Calculated properties

formula; space group; case; method; remark; result
reaction Al(dmap)(CH3)2* → Al(dmap)(CH3)* + CH3* on Al/Cu-terminated η2-CuAl(001) (axes b < c < a); -; dmap: 1-dimethylamino-2-propoxide; harmonic transition-state theory on rev-vdW-DF2; this method missed its lab check on barriers; "log10(kf/s⁻¹) at 200 °C 8.5; log10(kf/s⁻¹) at 300 °C 9.3; log10(kf/s⁻¹) at 400 °C 9.9; log10(k_rev/s⁻¹) at 300 °C, per site at unit coverages 6.2; log10 of the reactive sticking coefficient at 300 °C 0.0"
amorphous In-Ga-Zn oxide (In:Ga:Zn = 3:2:1); -; "O atom (bonded to 3 In; 3.17 Å from the defect) at an O vacancy holding one H (charge -1; as H on metal; the missing O was bonded to 2 In, 1 Ga and 1 Zn; nearest metals Ga at 2.1 Å, In at 2.1 Å, Zn at 2.5 Å, In at 2.5 Å and In at 3.6 Å)"; r2SCAN meta-GGA; "such values missed their lab check; a learned potential made the glass; metals trap two of the electrons, and in HSE06 such forms are almost never as stable as charge +1; includes a lasting rearrangement of the glass"; "C_Q(¹⁷O) 4.45 MHz; η (EFG) 0.37"
clean Ir(111) surface; -; "band of the C-C stretch of CH bonded to two C and Pt (the 2nd highest in wavenumber of 3 such; one mode per cell) at the reacting site after the step Pt(MeCp)Me3 → C9H15Pt* + H* (Pt(MeCp)Me3 dissociates at a C-H bond of the ring's methyl), 1.0 nm² cell"; DFT (PBEsol); "not checked against measurements; the product may have lower forms"; infrared band strength per cell for out-of-plane polarisation 3.1 km/mol
3C-carborundum; F-43m; Si interstitial, net spin 1 μB at charge +1 and 0 μB at charge 0; DD-r2SCAN; "one charge is never the lowest (negative U); such barriers missed their lab check, and real ones can be far lower"; "height of the crossing point above the initial-state minimum in the configuration coordinate diagram, electron capture at q = +1 0.39 eV; Marcus barrier for electron capture in charge state +1 0.26 eV; ΔEb for h⁺ capture (Marcus), initial charge state 0 1.53 eV"
the reaction Al(CH3)2* + CuCl* → Al(CH3)2Cl* + Cu* on Al/Cu-terminated θ-CuAl2(101); -; -; optB88-vdW//rev-vdW-DF2; "the same calculation in rev-vdW-DF2 missed its lab check; the saddle is only one stage's, and another may be higher; DFT didn't follow the whole path; the top lies below the separated reactants or products"; activation barrier from reactants adsorbed at infinite separation -0.08 eV
indium gallium oxide (amorphous, 1 In per 1 Ga); -; "Ga atom (neighbours O at 1.81, 1.86 and 1.91 Å; H at 1.54 Å; nearest metal Ga at 2.95 Å; 1.54 Å from the defect) at an O vacancy with one H 3.2 Å away (charge -1; as H on metal; the missing O was bonded to 1 In and 2 Ga; the metals nearest to the vacant site are In at 1.7 Å, Ga at 1.7 Å, Ga at 2.2 Å, Ga at 2.6 Å and Ga at 3.5 Å)"; LAK on r2SCAN geometries; "such values missed their lab check; a learned potential made the glass; metals trap two of the electrons, and in HSE06 such forms are almost never as stable as charge +1; includes a lasting rearrangement of the glass"; "⁷¹Ga QCC (C_Q) -23.7 MHz; η (EFG) 0.27"
hydroxylated monoclinic HfO2(-111) slab carrying 2.3 bridging and 2.3 terminal OH groups per square nanometer; -; "band of the skeletal bend at CH bonded to two C (mixed with the C-C stretch of CH bonded to two C; C-N stretch of NH bonded to C and Hf; the highest in wavenumber of 3 such; one mode per cell) at the reacting site after the step OH* + aniline → NHPh* + H2O, 1.3 nm² cell"; r2SCAN+rVV10; "not checked against measurements; the product may have lower forms"; infrared band strength per cell for out-of-plane polarisation 4.2 km/mol
gallium zinc oxide (amorphous, 5 Ga per 1 Zn); -; "O atom (bonded to 2 Ga and 1 Zn; 2.88 Å from the defect) (the higher in coupling of 2 such) at an O vacancy with one H 4.0 Å away (charge +1; as H on metal; the missing O was bonded to 3 Ga; the metals nearest to the vacant site are Ga at 1.7 Å, Ga at 2.1 Å, Ga at 2.4 Å, Ga at 3.0 Å and Ga at 3.4 Å)"; LAK on r2SCAN geometries; "such values missed their lab check; a learned potential made the glass; includes a lasting rearrangement of the glass"; C_Q(¹⁷O) 5.70 MHz
hydroxylated α-Al2O3(0001) with a bridging OH density of 15.3 nm⁻²; -; band of the O-H stretch of hydrogen-bonded OH bonded to two Al and Hf (2 modes per cell) at the reacting site after the step O-H* + HfBr4 → O-HfBr3* + HBr, 1.4 nm² cell; r2SCAN+rVV10; "not checked against measurements; the product may have lower forms"; infrared band strength per cell for out-of-plane polarisation 11 km/mol
GaN (10-10) slab with every top Ga bonded to one OH and every top N to one H, plus 6.1 adsorbed HCl per nm²; -; 0.99 nm² cell; r2SCAN+rVV10; "a rebuilt layer, which a real surface needn't reach; from a provisional projection"; "baseline mean ICOHP per surviving Ga–N back bond, prior to modification, surface Ga that goes on to bond 1 added Cl -5.52 eV; bond-averaged ICOHP for intact back bonds from surface Ga with 1 added Cl to neighboring N, after modification -5.69 eV"
zirconium(IV) silicate (ZrSiO4); I4_1/amd; Al-for-Si substitution paired with an Y-for-Zr substitution, charge -1, spin 1/2, about Cs symmetry, nucleus: Si with 4 O at 1.62 to 1.63 Å, 3.41 Å from the atom with the most spin; HSE06 hybrid DFT; the isotropic part lacks core polarization; "²⁹Si HFC Axx (principal value of smallest magnitude) 0.12 MHz; median-magnitude eigenvalue of A(²⁹Si) 0.98 MHz; largest-magnitude principal value of the ²⁹Si hyperfine tensor 1.11 MHz"
α-cristobalite SiO2(101) with 4.9 single silanols per nm²; -; "band of the antisymmetric Hf-Cl stretch of Cl bonded to Hf (mixed with the skeletal bend at Si bonded to four O; 2 modes per cell) at the reacting site after the step Si-O-H* + HfCl4 → Si-O-HfCl3* + HCl (earlier: SiCl4 binds at O-H and loses Cl as HCl, then H2O replaces the grafted group's Cl with OH, releasing HCl (three times)), 1.6 nm² cell"; DFT (PBEsol); "not checked against measurements; the product may have lower forms; less sure, as it couples to atoms that were held"; infrared band strength per cell for out-of-plane polarisation 6.3 km/mol
the aqueous oxidation of the Si-Ge bond of Si(GeH3)2(OH)-GeH3 (a cluster model of SiGe) by peracetic acid with HF; -; 3 further explicit waters, etchant at 1 mol/L, its parts already together, multistep oxidation; LC-ωPBE-D3(BJ)/SMD//B3LYP-D4; this method missed its lab check; "Gibbs free energy of the reactant complex relative to the separated reactants at 25 °C 14.3 kJ/mol; Gibbs free energy of the first transition state (Si-O bond formation and H transfer) relative to the separated reactants at 25 °C 80.9 kJ/mol; relative Gibbs energy of the intermediate adduct (25 °C, separated reactants taken as zero) 80.9 kJ/mol; Gibbs energy of the second transition state relative to the separated reactants, Ge-O forms, Si-Ge breaks, O-O breaks and 2 H transfers, 25 °C 100.6 kJ/mol; G(product complex) − G(separated reactants) at 25 °C -432.5 kJ/mol"
parallel-plate capacitor of wurtzite-type AlN(0001) with both W(110) plates grounded; -; 8 cation planes thick, bcc W strained to fit the film, abrupt single-domain model, polarized from bottom to top, with one N vacancy in the outermost layer at the top interface, one per 42 Å², neutral cell, planes counted from the interface that the polarization points away from; r2SCAN+rVV10; not checked against measurements; "layer-resolved density of states at EF for cation layer 7 0.012 per eV per cation; layer-resolved density of states at EF for cation layer 8 0.033 per eV per cation"
amorphous In-Ga-Zn oxide (In:Ga:Zn = 1:1:4); -; "In atom (bonded to 6 O; 3.96 Å from the defect) at an O vacancy holding one H (charge -1; as H on metal; the missing O was bonded to 1 In and 2 Zn; nearest metals Zn at 1.6 Å, Zn at 1.8 Å, In at 1.8 Å, In at 2.8 Å and Zn at 2.8 Å)"; HSE06 on r2SCAN geometries; "such values missed their lab check, which had only other elements; a learned potential made the glass; metals trap two of the electrons, and in HSE06 such forms are almost never as stable as charge +1"; quadrupole coupling constant C_Q of ¹¹⁵In 178 MHz
reaction Ti(N(CH3)2)4(g) + SiH4(g) → TiSi(s) + 4 CH3NCH2(g) + 4 H2(g); -; -; rev-vdW-DF2; this method missed its lab check, putting depositions too far uphill; "reaction energy (electronic) 4.86 eV; ΔrG at 200 °C, pi = 1 bar for every gas 0.31 eV; ΔrG at 300 °C, pi = 1 bar for every gas -0.48 eV; ΔrG at 400 °C, pi = 1 bar for every gas -1.29 eV"